DFT results

Calculations on the (100) facet of tetragonal AuBr3Cs perovskite (slab thickness = 15.3 Å) with WC yield an ionisation energy of 6.26 eV.
With HSE12s, we obtain for Mg2LaY2 [Cmcm] a theoretical energy band gap of 0.00 eV.
Calculations on STeW [R3m] with r2SCAN+D3(BJ) yield a theoretical smallest direct gap of 1.663 eV.
With HSE06, we obtain for Al4Ca2CuPd [Amm2] a theoretical energy band gap of 0.00 eV.
Calculations on Bi4Te2S [C2/m] with rev-vdW-DF2 yield a V/N of 32.5 A^3/atom.
With SevenNet-0 (machine-learned potential), we obtain for a F-for-B substitution (F_B) in AlB2-type B2Hf (1-in-16 replacement) a substitutional energy of 1.25 eV.
Calculations on a Se-for-Te substitution (Se_Te) (next to 2 Be and 2 Zn) in BeTe4Zn3 [P-4m2] (1-in-16 replacement) with r2SCAN yield an a-axis length of 4.218 angstrom, a length of lattice vector c of 11.99 angstrom, an avg. dopant–NN distance (4 neighbors) of 2.420 angstrom and a relative variation of the volume per atom of -1.418 %.
With vdW-DF-cx, we obtain for the (11-20) surface of Au2SnSb [R3m] (6.2 Å film) a theoretical energy band gap of 0.00 eV.
With PBEsol, we obtain for the (10-11) surface of Fe4Ni [R-3m] (6.3 Å film) a theoretical energy band gap of 0.00 eV.
With r2SCAN, we obtain for a neutral B vacancy (site 1 of 2) in MnCoB2 [Pmc21] (32-atom cell) a maximum host-atom displacement of 0.096 angstrom.
Calculations on a Cd-for-Zn substitution (Cd_Zn) in C2Cr4PZn [P-6m2] (1-in-4 replacement) with HSE06 (remark: doubtful: it includes the strain energy of another functional's geometry) yield a substitutional energy of -7.67 eV.
Calculations on a sheet of GeSnTe3 [P-31m] (2 layers thick) with LDA yield an energy of cleavage of 0.28 J m⁻².
Calculations on Fe substituting for Mn in Li2MnSiO4 [Pmn21] (1 in 4) with r2SCAN yield an a-axis length of 6.286 angstrom, a unit-cell parameter b of 5.326 angstrom, a length of lattice vector c of 4.956 angstrom, an avg. dopant–NN distance (4 neighbors) of 2.015 angstrom and a relative variation of the volume per atom of -0.550 %.
With PBEsol, we obtain for I6KMnSb [P312] (remark: doubtful) an electron effective mass of 2.15 mₑ.
Calculations on the (11-20) facet of IrRu [P-6m2] (slab thickness = 5.4 Å) with r2SCAN yield an electronic DOS in a window of about ±0.2 eV centered on the Fermi energy of 1.346 states/eV per atom.
With HSE06, we obtain for In2S3SeZn [Cm] a theoretical energy band gap of 2.26 eV.